| formula | case | method | remark | result |
|---|---|---|---|---|
| hydroxylated (101) surface of α-cristobalite SiO<sub>2</sub>, 4.9 OH nm⁻², all single silanols | reaction O-SiMe2(NMe2)* + O3 → O-SiMe2(NMeCH2-OOOH)* (oxidant's insertion; following O-H* + SiMe2(NMe2)2 → O-SiMe2(NMe2)* + HNMe2; the grafted Si is bonded to one O of the surface), 1.63 nm² supercell | RPBE//r2SCAN+rVV10 | not checked against measurements; a lower path may exist; one determinant describes ozone poorly; the surface has already gained unpaired spins | activation energy from the adsorbed state 0.03 eV |
| As<sub>2</sub>Se<sub>3</sub> in non-crystalline form | reaction As-Se + H2O → As-OH + H-Se of one molecule with one As-Se bond, local geometry of one site selected for a low transition state: As–Se 2.52 Å, As–Se–As 87°, 3 Se nearest neighbours at the attacked As, 2 As at the leaving Se | rev-vdW-DF2 on r2SCAN+rVV10 geometries | barely checked against measurements; a learned potential made the glass; probably about 0.2 eV too low, to judge by coupled cluster on molecules | barrier height from the molecule's lowest-energy configuration adjacent to the bond 0.71 eV |
| (001)-(2×1) surface of Si, clean away from the reaction site | reaction Cl* + H* → HCl(g) (recombinative desorption) at neighbouring atoms of two dimers in one row (Ge-Cl and Ge-H), 2.36 nm² supercell | RPBE//r2SCAN+rVV10 | r2SCAN+rVV10 missed its lab check on barriers; a state with two lone dangling bonds may have a lower, spin-polarized form | activation energy barrier (E<sub>a</sub>) 1.06 eV; activation energy of the reverse reaction starting from the adsorbed products 0.03 eV; overall activation energy, largest rise from any state to a later one, with desorption included 1.06 eV |
| surface-fluorinated α-Al<sub>2</sub>O<sub>3</sub>(0001), 15.3 F nm⁻² | ligand transfer F* + NbCl5 → Cl* + NbFCl4, which hands Cl to a top Al atom (originally bonded to 3 O and 3 F), 1.37 nm² supercell | rev-vdW-DF2//r2SCAN+rVV10 | r2SCAN+rVV10 missed its lab check on barriers; a surface atom is also pulled from its site; the products lie above the transition state; the saddle covers only part of the step | activation energy from the adsorbed state 1.83 eV; transition-state energy relative to the separated reactants 1.54 eV |
| ZnO(10-10) (wurtzite, P6_3mc, bare surface) | ligand transfer O* + NbCl5 → O-NbCl4* + Cl*, which hands Cl to a top Zn atom (originally bonded to 3 O), 1.34 nm² supercell | HSE06-D3(BJ)//r2SCAN+rVV10 | not checked against measurements; a higher saddle may lie on the way | activation energy from the adsorbed state 0.18 eV; transition-state energy relative to the separated reactants -3.95 eV; E<sub>b</sub>,rev 0.41 eV |
| Ge(100)-(2×1), with one OH and one H on each dimer, and every OH on the same side of the row | reaction O-H* + HfCl4 → O-HfCl3* + HCl (first ligand exchange), 1.28 nm² cell | rev-vdW-DF2//r2SCAN+rVV10 | r2SCAN+rVV10 missed its lab check on barriers | activation energy from the adsorbed state 0.81 eV; transition-state energy relative to the separated reactants -0.61 eV; activation energy of the reverse reaction starting from the adsorbed products 0.08 eV; overall activation energy, largest rise from any state to a later one, with desorption included 0.83 eV |
| Cu2O(100) with 5.6 bridging OH per nm² (a model of copper's native oxide), carrying the product of Mo(CO)6 → Mo(CO)5* + CO | reaction Mo(CO)5* + H2 → Mo(CO)5(H2) (which leaves the surface), 1.43 nm² cell | r2SCAN+rVV10 | not checked against measurements | activation barrier from the adsorbed state 0.77 eV; transition-state energy relative to the separated reactants 0.68 eV; reaction energy from the separated reactants to the adsorbed products 0.34 eV |
| organosilicate glass (SiCOH) with 25% of its bridges as Si-CH<sub>2</sub>-Si (Si<sub>32</sub>C<sub>16</sub>O<sub>48</sub>H<sub>32</sub> model) | reaction Si-C + HCl → Si-Cl + H-C of one molecule with one Si-C bond, for the bond with the lowest-energy transition state found | r2SCAN+rVV10 | barely checked against measurements; the glass is a bond-switching model; probably about 0.2 eV too low, to judge by coupled cluster on molecules | barrier height from the molecule's lowest-energy configuration adjacent to the bond 1.39 eV |
| H-terminated Ge(001)-(2×1) | reaction SiCl2(g) + H* → SiHCl2* (insertion in a surface bond) at a surface Sn atom next to Ge, 2.56 nm² supercell | RPBE//r2SCAN+rVV10 | not checked against measurements | activation energy from the adsorbed state 0.35 eV; transition-state energy relative to the separated reactants 0.37 eV; energy barrier of the reverse step 1.72 eV |
| otherwise H-terminated Si(110) | reaction SiH3CH3(g) → SiH2CH3* + H* (dissociative adsorption) at two bonded surface atoms (bare Si and bare Si), 1.25 nm² supercell | HSE06-D3(BJ)//r2SCAN+rVV10 | r2SCAN+rVV10 missed its lab check on barriers | activation energy from the adsorbed state 0.37 eV; transition-state energy relative to the separated reactants -0.24 eV; energy barrier of the reverse step 2.26 eV; ΔE‡_overall, largest rise from any state to a subsequent one 0.37 eV |
| otherwise H-passivated GaN(0001) slab with the 2×2 N-adatom structure | reaction NH2* + H* → NH3(g) (recombinative desorption) at an adatom and the nearest rest atom (N-H and Ga-NH2), 1.05 nm² supercell | HSE06-D3(BJ)//r2SCAN+rVV10 | r2SCAN+rVV10 missed its lab check on barriers | activation energy barrier (E<sub>a</sub>) 1.92 eV; activation energy of the reverse reaction starting from the adsorbed products 0.24 eV; overall activation energy, largest rise from any state to a later one, with desorption included 3.23 eV |
| β-Si3N4(0001) with 6.0 NH2 and 6.0 NH per nm² | etch step (*N)2(*NH)Zr(NH2) + HF(g) → (*N)2(*NH)ZrF + NH3(g) (HF replacing NH2; Zr in place of the reacting Si atom; the site also has a dative bond to *NH), 1.50 nm² cell | HSE06-D3(BJ)//r2SCAN+rVV10 | r2SCAN+rVV10 missed its lab check on barriers; a barrierless path may exist; a higher saddle may lie on the way; the saddle covers only a later part of the step; the saddle may be that of another motion | forward barrier from the starting geometry of the path 0.25 eV; transition-state energy relative to the separated reactants -1.57 eV; overall activation energy (maximum energy rise from any state to any later state, desorption included) 0.48 eV |
| clean W(110) | reaction Zr(NMe2)4 → C8H23N4Zr* + H* (by C-H scission; Zr(NMe2)4 = tetrakis(dimethylamido)zirconium) at a full inhibitor layer of aniline (bound by aniline → C6H6N* + ½ H2; 2.0 per nm²), surface cell area 1.48 nm² | optB88-vdW//r2SCAN+rVV10 | not checked against measurements; its electronic state is in doubt | activation barrier from the adsorbed state 0.64 eV |
| clean Cu(111) | reaction RuO4 → RuO3* + O* (dissociative adsorption), 0.88 nm² supercell | rev-vdW-DF2//r2SCAN+rVV10 | r2SCAN+rVV10 missed its lab check on barriers; a higher saddle may lie on the way; a structure isn't fully relaxed; the saddle covers only a later part of the step | activation energy from the adsorbed state 0.75 eV; transition-state energy relative to the separated reactants -1.83 eV; energy barrier of the reverse step 0.14 eV |
| amorphous HfO<sub>2</sub> with 6.7 OH/nm² | reaction O-H* + Ta(NMe2)5 → O-Ta(NMe2)4* + HNMe2 (first ligand exchange), 1.19 nm² supercell | rev-vdW-DF2//r2SCAN+rVV10 | r2SCAN+rVV10 missed its lab check on barriers; a barrierless path may exist; a more strongly bound state lies off this path; one patch of a glass that a learned potential made | activation energy from the adsorbed state 0.27 eV |
| clean TiN (100) facet | reaction [C2H3O2]* + Mo(NtBu)2(NMe2)2 → NMe2* + [C2H3O2]Mo(NtBu)2(NMe2)* (Mo(NtBu)2(NMe2)2 = bis(tert-butylimido)bis(dimethylamido)molybdenum) at a full inhibitor layer of acetic acid (bound by AcOH → C2H3O2* + ½ H2; 5.6 per nm²), surface cell area 1.78 nm² | r2SCAN+rVV10 | not checked against measurements; from a constrained structure, not a true saddle; its electronic state is in doubt | activation barrier from the adsorbed state 3.91 eV |
| amorphous TiO2 with 4.1 OH per nm² | reaction OH* + BuSH → SBu* + H2O (BuSH = butanethiol), 1.46 nm² cell | HSE06-D3(BJ)//r2SCAN+rVV10 | r2SCAN+rVV10 missed its lab check on barriers; one patch of a glass that a learned potential made | activation barrier from the adsorbed state 0.40 eV; transition-state energy relative to the separated reactants -0.87 eV |
| In-substituted GaN(0001) (one In at the closest equivalent top-layer position with no bond to the reaction site, surface otherwise H-covered) | reaction NH2* + H* → NH3(g) (recombinative desorption) at two neighbouring top atoms (Ga-NH2 and Ga-H), fractional H surface coverage 0.75, slab supercell with 1.05 nm² surface area per side | r2SCAN+rVV10 | this method missed its lab check on barriers | activation energy barrier (E<sub>a</sub>) 1.34 eV; activation energy of the reverse reaction starting from the adsorbed products 0.43 eV; overall activation energy, largest rise from any state to a later one, with desorption included 2.56 eV |
| GaAs(100)-(2×2), ending in As dimers with one H each | etch step *AsH + HCl(g) → Cl (on 2 Ga) + *AsH-H (HCl splitting its H-Cl bond), 1.28 nm² supercell | HSE06-D3(BJ)//r2SCAN+rVV10 | not checked against measurements | activation energy from the adsorbed state 1.01 eV; transition-state energy relative to the separated reactants 0.63 eV; E<sub>b</sub>,rev 1.20 eV; max_(i<j) (E<sub>j</sub> − E<sub>i</sub>) along the reaction path 1.01 eV |
| otherwise H-covered 4H-SiC(0001) with bilayer steps | reaction NH3(g) → NH2* + H* (dissociative adsorption; NH2 goes to the Si atom and H to the C atom) at an atom of a step's edge and a top atom bonded to it (bare C and bare Si), 2.62 nm² cell | HSE06-D3(BJ)//r2SCAN+rVV10 | r2SCAN+rVV10 missed its lab check on barriers | activation energy from the adsorbed state 0.74 eV; transition-state energy relative to the separated reactants -1.16 eV; energy barrier of the reverse step 2.40 eV |
| Br-covered Pt(111) (3.7 Br atoms per nm² on the terrace) | etch step *PtBr + *Br → PtBr2(g) (the Pt is an adatom, and takes Br from the terrace), 1.07 nm² supercell | r2SCAN+rVV10 | not checked against measurements; its electronic state is in doubt; other bonds change too; the saddle may be that of another motion | forward activation energy 0.11 eV; E<sub>a</sub>,rev (from the adsorbed products) 0.57 eV |
| amorphous InGaZnO<sub>4</sub> with an OH coverage of 6.9 nm⁻² | etch step *In + *OH + HF(g) + H2O(g) → *In-F + H2O(g) + H2O(g) (HF turning OH into H2O, with H2O as the proton's relay, with its F going to In), 1.16 nm² supercell | RPBE//r2SCAN+rVV10 | not checked against measurements; a barrierless path may exist; a higher saddle may lie on the way; one patch of a glass that a learned potential made; the saddle covers only a later part of the step; the surface is metastable, as it has a lower form | activation energy from the adsorbed state 0.21 eV; transition-state energy relative to the separated reactants -0.93 eV; overall energy barrier, desorption included (largest energy rise from any state to any later state) 0.52 eV |
| bare In0.5Ga0.5As(110) | etch step *InCl2 + Cl2(g) → *InCl2-Cl + Cl (on 1 As and 1 In) (Cl2 splitting its Cl-Cl bond; once the site has reacted with 2 Cl2), 1.46 nm² cell | r2SCAN+rVV10 | not checked against measurements; a barrierless path may exist; a lower path may exist; a surface atom is also pulled from its site; the alloy is an ordered stand-in; the saddle may be that of another motion | activation energy barrier, intermediate as reference 0.30 eV; transition-state energy relative to the separated reactants -0.47 eV; max_(i<j) (E<sub>j</sub> − E<sub>i</sub>) along the reaction path 0.30 eV |
| pseudomorphic Ge<sub>0.875</sub>Sn<sub>0.125</sub>(001)-2×1 on the Ge lattice (−1.9% strain), with co-adsorbed H on sites surrounding the reaction site | reaction Cl* + H* → HCl(g) (recombinative desorption) at neighbouring atoms of two dimers in one row (Ge-Cl and Ge-H), 2.56 nm² supercell | HSE06-D3(BJ)//r2SCAN+rVV10 | r2SCAN+rVV10 missed its lab check on barriers; one random arrangement of the alloy; the saddle may be that of another motion | activation energy barrier (E<sub>a</sub>) 2.00 eV; activation energy of the reverse reaction starting from the adsorbed products 0.03 eV; overall activation energy, largest rise from any state to a later one, with desorption included 2.16 eV |